Calculated properties

CoNi$_3$ [Cmmm] was studied in DFT (PBEsol), where its mean density of states in a window of roughly ±0.4 eV centred on E$_F$ equals 1.331 states/eV per atom, its spin polarization near E$_F$ equals -70.45 % and its largest atomic spin magnetic moment equals 1.676 μB. In the lab, CoNi3 (Fm-3m) shows an ordered moment of 1.9 μB (for Co, neutron diffraction). The (110) surface plane of LiAsSe$_2$ [C2/m] (10.8 Å film) was studied in DFT-LDA (remark: doubtful: it includes the strain energy of another functional's geometry), where its surface energy equals 0.25 J/m^2. The (001) surface of ZnSb2 [Pa-3] (16.4 Å film) was studied in DFT-LDA, where its electron work function equals 4.83 eV. The (101) surface plane of titanium diantimonide (TiSb$_2$) [I4/mcm] (8.7 Å film) was studied in DFT (PBEsol), where its mean density of states in a window of roughly ±0.2 eV centred on E$_F$ equals 0.676 states/eV per atom. The (0001) surface plane of corundum-type gallium oxide (4.5 Å film) was studied in r2SCAN meta-GGA, where its surface energy equals 1.34 J/m^2. Within r2SCAN+rVV10, Al$_2$Ga$_2$Te$_2$SeS [P3m1] is found to have a calculated energy gap of 1.00 eV. The (001) surface plane of zincospiroffite (Zn$_2$Te$_3$O$_8$) (5.8 Å film) was studied in DFT (PBE) (remark: doubtful: it includes the strain energy of another functional's geometry), where its surface energy equals 0.34 J/m^2. A film, in (010) orientation, of InGaAlAs$_3$ (about 10 Å thick ({100} on the underlying tetragonal axes), with Sb for the outermost As) was studied in DFT (PBE), where its avg. NN distance r$_{NN}$ equals 2.541 angstrom, its vertical distance between the top and bottom atoms equals 9.497 angstrom and its shortest interatomic distance between a substituted site and the remainder of the film equals 2.620 angstrom. Within DFT (PBEsol), the (001) surface plane of B1 indium nitride (11.6 Å film) is found to have an avg. NN distance r$_{NN}$ of 2.305 angstrom, a film thickness measured between the outermost atomic centers of 9.260 angstrom and a shortest nearest-neighbor distance of 2.298 angstrom. Within DFT-LDA, the (110) surface plane of SnGeO$_4$ [I4$_1$md] (6.9 Å film) is found to have an EA of 6.56 eV. Within PBE+D3(BJ), Sb substituting for Mo ($\mathrm{Sb_{Mo}}$) in W$_3$MoS$_8$ [Imm2] (1 in 4) (remark: doubtful: the moment doesn't fit the electron count, so bands are partly filled on this k-mesh) is found to have a net spin magnetisation per cell of 0.777 μB and a largest atomic spin magnetic moment of 0.078 μB. Within DFT (PBE), the (100) surface plane of Ti$_2$PtPdSi$_2$ [Pmn2$_1$] (7.6 Å film) is found to have an electron work function of 4.49 eV. The (11$\bar{2}$0) surface plane of PdTeSe [P3m1] (9.7 Å film) was studied in PET-MAD-S 1.6 (machine-learned potential), where its surface energy equals 0.65 J/m^2. Within MACE-MPA-0 (machine-learned potential), HfTiTa$_2$Si$_8$ [Cm] is found to have a transverse wave speed c$_T$ in a polycrystalline solid of 3.784 km/s and a Debye temperature from elastic constants of 507.4 K. Al$_5$GaN$_4$P$_2$ [P31m] was studied in DFT (PBEsol), where its heat of formation equals -0.84 eV per atom. Neutral H in an interstitial position ($\mathrm{H_{i}}$) in Ba$_2$ZrTiO$_6$ [P4mm] (30-atom cell) was studied in DFT (PBE), where its maximum change in position of a host atom equals 0.425 angstrom.